First-principles data

- amorphous SiO2 with 4.1 OH per nm², reaction O-[C8H11O2Si]* + HfCp(NMe2)3 → O-Hf(C5H5)(NMe2)2* + [C8H11O2Si]NMe2 (HfCp(NMe2)3 = (cyclopentadienyl)tris(dimethylamido)hafnium) at a full inhibitor layer of trimethoxy(phenyl)silane (bound by SiPh(OMe)3 + H* → SiC8H11O2* + CH4O; 2.1 per nm²), less one molecule per cell,, 1.45 nm² cell, gas at 10 Pa: transition-state theory on rev-vdW-DF2//r²SCAN+rVV10 (remark: not checked against measurements; an unconfirmed saddle; one patch of a glass that a learned potential made; the reference layer relaxed to a lower form; the slab has a lower form; with estimated vibrations) decadic logarithm of the rate coefficient in s⁻¹ for reaction out of the adsorbed state at 250 °C -5.8